{"compound": "luzonite Ga0.75Al0.25As", "system": "Li on the Al site (LiAl), ordered alloy", "method": "DD-RSH-CAM", "remark": "not converged with the cell's size", "PL FWHM (300 K, electron capture, initial charge -1) [eV]": 0.26}
{"compound": "otherwise H-covered Si(110)", "system": "reaction PH3(g) → PH2* + H* (dissociative adsorption) at two top atoms that face each other across a trough (bare Si and bare Si), 1.25 nm² cell", "method": "HSE06-D3(BJ)//r²SCAN+rVV10", "remark": "not checked against measurements", "adsorption energy prior to reaction, negative for binding [eV]": -1.17, "E(product) − E(separated reactants) [eV]": -2.63}
{"compound": "TiO2", "space_group": "I41/amd", "system": "anatase structure, in tension along [001], other stresses relaxed", "method": "DFT (r2SCAN)", "remark": "this method missed its lab check; in r2SCAN an instability sets in before the peak", "ideal strength in tension (first peak of the true stress vs. strain curve) [GPa]": 17.8, "ideal strength to Young's modulus ratio": 0.147}
{"compound": "gas-phase insertion reaction of SiF2 with CuI giving Cu(SiF2I)", "method": "PW6B95-D3(BJ)//ωB97X-D3(BJ)", "remark": "the same calculation in ωB97M-V missed its lab check on transition metals' reaction enthalpies; a species has a lower, rearranged form", "enthalpy change of the reaction at 298 K [kJ mol⁻¹]": -114.6}
{"compound": "diamond (C)", "system": "substitutional Sb (SbC), charge 0, spin 1/2, about C3v symmetry, nucleus: C with 4 C at 1.54 to 1.55 Å, 6.13 Å from the atom with the most spin", "method": "hybrid DFT (HSE06)", "remark": "the cell is far too small for this state", "smallest-magnitude principal value of the ¹³C hyperfine tensor [MHz]": 36.0, "intermediate-magnitude principal value of the ¹³C hyperfine tensor [MHz]": 36.0, "largest-magnitude principal value of the ¹³C hyperfine tensor [MHz]": 36.1, "core-polarization contribution to the ¹³C isotropic hyperfine coupling constant [MHz]": 0.91}
{"compound": "4H-SiC", "space_group": "#186", "system": "Au at an interstitial site (Au_i), 4H polytype, charge 0, spin 1/2, about C1 symmetry, nucleus: Si with 4 C at 1.85 to 1.91 Å and 1 Si at 2.45 Å, 2.45 Å from the atom with the most spin", "method": "hybrid DFT (HSE06)", "remark": "this charge is never the stable one; the isotropic part lacks core polarization", "isotropic hyperfine constant a(²⁹Si) [MHz]": -23.3, "anisotropic part b of the silicon-29 hyperfine interaction (where A∥ = a + 2b) [MHz]": -0.24}
{"compound": "dissociation of adsorbed CH3OH into adsorbed CH3O and H on C2H5-precovered Ru(10-15) (5.9 C2H5 per nm²)", "system": "1.35 nm² surface supercell", "method": "RPBE//rev-vdW-DF2", "remark": "the layer rearranges into a higher form than its reference, and a lower one may exist; the layer rearranges into a lower form than its reference; the layer has a lower arrangement that the search missed; the search may have missed a lower arrangement of the layer", "Ea,rev (from separately adsorbed products) [eV]": 0.95}
{"compound": "an extra N atom in amorphous Al60Ti40", "system": "in one cell, at the most stable site, with nearby atoms Al 1.99, Ti 2.03, Ti 2.03, Al 2.05, Ti 2.21, Ti 2.26 Å away, without zero-point energy", "method": "DFT (r2SCAN)", "remark": "not checked against measurements; a learned potential made the glass", "ΔE_sol per atom from N2(g) at the lowest-energy site [eV]": -2.97}
{"compound": "hydroxylated m-ZrO2(001) at a bridging OH coverage of 7.5 nm⁻²", "system": "C atom (in C9H17N2Zr; bonded to H, 2 C and Zr; one of 5 alike) of the adsorbed product of the step O-H* + ZrCp(NMe2)3 → O-Zr(C5H5)(NMe2)2* + HNMe2, adsorbate coverage of 0.93 per nm²", "method": "r²SCAN ΔSCF on r²SCAN+rVV10 geometries", "remark": "its lab check passed, but had no case like this; the product may have lower forms", "C 1s BE (vs. E_vac of the adsorbate-free surface, one-point calibration to experiment) [eV]": 289.49}
{"compound": "amorphous In-Ga-Zn oxide (In:Ga:Zn = 4:1:1)", "system": "In atom (with a share of the trapped electrons; neighbours O at 2.08, 2.10, 2.12 and 2.22 Å; nearest metal In at 2.99 Å; 1.99 Å from the defect) at an O vacancy with one H 2.5 Å away (charge -1; as H on metal; the missing O was bonded to 4 In; the metals nearest to the vacant site are In at 1.9 Å, In at 2.0 Å, In at 2.0 Å, In at 2.4 Å and In at 3.7 Å)", "method": "DFT (r2SCAN)", "remark": "such values missed their lab check, which had only other elements; a learned potential made the glass; the structure isn't a minimum in HSE06; it may ionize in a larger cell; metals trap two of the electrons, and in HSE06 such forms are almost never as stable as charge +1; includes a lasting rearrangement of the glass", "C_Q(¹¹⁵In) [MHz]": 170, "quadrupolar asymmetry parameter ηQ": 0.76}
{"compound": "hydroxylated monoclinic HfO2(001), with 7.6 bridging OH per nm²", "system": "surface Hf atom (bonded to 6 O, and to O of the adsorbate; 1.1 Å below the adsorbate-free surface's top heavy atom) beside intact adsorbed H2O, coverage 0.95 per nm²", "method": "r²SCAN ΔSCF on r²SCAN+rVV10 geometries", "remark": "its lab check passed, but had no case like this; less sure for a transition metal in a compound", "Hf 4f7/2 chemical shift referenced to the substrate's own Hf 4f7/2 line [eV]": 0.11, "initial-state term of ΔEB(Hf 4f7/2) relative to the substrate line [eV]": -0.14, "Hf 4f7/2 XPS shift due to final-state effects, measured from the substrate's own peak [eV]": 0.25}
{"compound": "alpha-GaN", "system": "pair made of As on the N site and Mn on the Ga site (AsN–MnGa), Q = +1, S = 3/2, point group ~Cs", "method": "PBEsol on HSE06 geometries", "total spin population on the As atoms [electrons]": -0.07, "total spin population on the Ga atoms [electrons]": 0.13, "total spin population on the Mn atoms [electrons]": 2.73, "total spin population on the N atoms [electrons]": 0.21}
{"compound": "theta-Al2O3", "system": "pair made of Hf on the Al site and H at an interstitial site (Hf_Al–H_i), global-minimum configuration found for each charge state", "method": "DFT (r2SCAN)", "remark": "not checked against measurements", "charge-state transition level (-/0) referenced to the VBM [eV]": 5.27, "pressure coefficient of the (0/-1) transition level relative to the valence band maximum [meV/GPa]": 11, "pressure coefficient of the energy separation from the (0/-1) level up to the CBM [meV/GPa]": 34}
{"compound": "initially bare rutile GeO2(110), after replacing 5.6 O per nm² by S", "system": "reaction O(surface) + H2S(g) → S(surface) + H2O(g), surface unit cell of 1.07 nm²", "method": "HSE06//r²SCAN+rVV10", "remark": "not checked against measurements; a rebuilt layer, which a real surface needn't reach; sensitive to the slab's thickness", "avg. reaction energy, zero to current coverage [eV]": 0.00, "ΔEr averaged over the coverage interval starting at 3.7 nm⁻² and ending at this coverage [eV]": -0.18}
{"compound": "added Rh atom in borophosphosilicate glass, 3 B + 2 P per 14 Si", "system": "q = 0, mean over supercells", "method": "PBEsol on r²SCAN geometries", "remark": "not checked against measurements; the glass is a bond-switching model", "ΔE‡ for 10 Å migration from the lowest-energy site [eV]": 1.48}
{"compound": "amorphous InGaO_x (In/Ga = 1/2)", "system": "H atom (neighbours Ga at 1.58 Å (which has 3 O), Ga at 1.89 Å (4 O), In at 2.42 Å (4 O); nearest O at 2.51 and 2.63 Å) at an O vacancy holding one H (charge 0; as H on metal; the missing O was bonded to 1 In and 3 Ga; nearest metals Ga at 1.4 Å, Ga at 2.2 Å, In at 2.3 Å, Ga at 2.7 Å and Ga at 3.3 Å)", "method": "DFT (r2SCAN)", "remark": "not checked against measurements; a learned potential made the glass; it may ionize in a larger cell; this form is never the stable one in HSE06", "isotropic ¹H HFCC [MHz]": 11.2, "smallest-magnitude principal value of the ¹H hyperfine tensor [MHz]": 0.0, "principal value of A(¹H) with the second-largest magnitude [MHz]": -0.7, "largest-magnitude principal value of the ¹H hyperfine tensor [MHz]": 34.5}
{"compound": "gaseous BCl2(NEtMe)", "system": "name: dichloro(ethylmethylamino)borane", "method": "G0W0@ωB97X-D3(BJ)//ωB97X-D3(BJ)", "remark": "not checked against measurements", "electron binding energy of occupied level 15, numbered downward from the highest with degenerate levels taken together [eV]": 20.7, "electron binding energy of occupied level 16, numbered downward from the highest with degenerate levels taken together [eV]": 22.5, "electron binding energy of occupied level 17, numbered downward from the highest with degenerate levels taken together [eV]": 24.4, "electron binding energy of occupied level 18, numbered downward from the highest with degenerate levels taken together [eV]": 25.0, "electron binding energy of occupied level 19, numbered downward from the highest with degenerate levels taken together [eV]": 25.7, "electron binding energy of occupied level 20, numbered downward from the highest with degenerate levels taken together [eV]": 28.8}
{"compound": "the transition state of the gas-phase abstraction WOF4 + SiCl3 → WOF3 + SiCl3F", "system": "doublet path", "method": "ωB97X-D3(BJ)", "magnitude of ν_imag [1/cm]": 766, "W···Si separation in the additional bonding contact between the reactants [Å]": 3.24, "order of the additional tungsten-silicon bond between the two reacting species from Mayer analysis": 0.20, "W···Cl separation in the additional bonding contact between the reactants [Å]": 3.01, "order of the additional tungsten-chlorine bond between the two reacting species from Mayer analysis": 0.18, "F···Si separation in the additional bonding contact between the reactants [Å]": 2.30}
{"compound": "HF-mediated Si–O bond scission in the SiO2 model cluster Si(OH)F2-OSiH3 in water", "system": "4 additional explicit water molecules, 1 M etchant, associative mechanism", "method": "DLPNO-CCSD(T)/CBS//B3LYP-D4 plus ωB97M-V/SMD solvation", "remark": "this method missed its lab check", "free energy of the pre-reaction complex with respect to the isolated reactants at 25 °C [kJ mol⁻¹]": 24.6, "Gibbs energy of activation for TS1 measured from the separated reactants (Si-F formation and H transfer, 25 °C) [kJ mol⁻¹]": 49.1, "relative Gibbs energy of the intermediate adduct (25 °C, separated reactants taken as zero) [kJ mol⁻¹]": 12.5, "relative Gibbs energy of TS2 (Si-O cleavage and H transfer, 25 °C, separated reactants = 0) [kJ mol⁻¹]": 33.3, "free energy of the product complex with respect to the isolated reactants at 25 °C [kJ mol⁻¹]": 26.4}
{"compound": "Cl/Mo3Si(110) (adatom, Si-terminated surface, preadsorbed Br at 7.4 nm⁻²)", "system": "1.35 nm² surface supercell", "method": "rev-vdW-DF2", "remark": "this method missed its lab check on clean surfaces", "adsorption energy (negative values indicate binding) [eV]": -2.45, "ΔE_ads relative to the clean surface (positive = weaker adsorption) [eV]": 0.89}
{"compound": "the first intermediate in the aqueous cleavage of the Sc-O bond of Sc(OH)F(H2O)-OSc(OH)2(H2O) (a cluster model of Sc2O3) by H2O2 (keeping its O-O bond)", "system": "3 further explicit waters, etchant at 1 mol/L, a path on which the metal first binds the new group; at this point: with the bond whole and a new group other than water on the metal", "method": "B3LYP-D4/C-PCM", "Sc–O distance to the leaving group [Å]": 2.069}
{"compound": "rhombohedral BaTiO3", "system": "N on the O site (NO)", "method": "DFT (r2SCAN)", "nitrogen Bader net charge at a total defect charge of +5 [e]": 0.37, "nitrogen Bader net charge at a total defect charge of +4 [e]": 0.05, "nitrogen Bader net charge at a total defect charge of +3 [e]": -0.22, "nitrogen Bader net charge at a total defect charge of +1 [e]": -0.82, "nitrogen Bader net charge at a total defect charge of 0 [e]": -1.20, "nitrogen Bader net charge at a total defect charge of -1 [e]": -1.49}
{"compound": "N diffusion toward the bulk at the Si-terminated PtSi(011) surface", "system": "axes b < a < c, 1.3 N atoms/nm², from its most stable site up to 2.37 Å deep to that 2.37 to 4.73 Å deep", "method": "RPBE + harmonic transition-state theory on rescaled rev-vdW-DF2 geometries and vibrations", "remark": "not checked against measurements; a whole plane shifted sideways, so it may depend on the slab's size", "base-10 logarithm of the rate constant in s⁻¹ at 200 °C": -1.0, "base-10 logarithm of the rate constant in s⁻¹ at 300 °C": 1.5, "base-10 logarithm of the rate constant in s⁻¹ at 400 °C": 3.2}
{"compound": "a-InGaZnO (In:Ga:Zn = 3:1:1)", "system": "In atom (bonded to 5 O; to 6 O without the defect; 2.63 Å from the defect) at an O vacancy (charge 0; the missing O was bonded to 2 In and 2 Zn; nearest metals Zn at 1.4 Å, Zn at 1.5 Å, In at 2.4 Å, In at 2.6 Å and Zn at 3.6 Å)", "method": "DFT (r2SCAN)", "remark": "such values missed their lab check, which had only other elements; a learned potential made the glass", "C_Q(¹¹⁵In) [MHz]": 174, "quadrupolar asymmetry parameter ηQ": 0.43}